First-principles data

We ran r2SCAN meta-GGA on a vacant N site adjacent to a Li-on-Ga substitution in wurtzite gallium mononitride (net spin 0 μB at charge +1 and 1 μB at charge 0) (remark: one charge is never the lowest (negative U); this method missed its lab check) and found that its E(1+/0) - E_VBM is 0.76 eV and its E_CBM - E(1+/0) is 1.60 eV.
When titanium atom replacing tungsten next to a missing sulfur atom in a free-standing 2H-WS2 monolayer is calculated with r²SCAN+rVV10 with spin–orbit coupling (remark: such values missed their lab check), the E(0/1−) - E_VBM is 0.52 eV, the E_CBM - E(0/1−) is 1.20 eV, the absolute (0/-1) transition level (vacuum level = 0) is -5.21 eV, the E(1−/2−) - E_VBM is 1.57 eV, the E_CBM - E(1−/2−) is 0.14 eV and the absolute (-1/-2) transition level (vacuum level = 0) is -4.15 eV.